r²SCAN predicts that Sr2CaAu2 (P4/mbm) has a magnitude of C$_{Q}$(Ca) of 1.39 MHz and a frequency of the uppermost Ca NQR line of 0.298 MHz.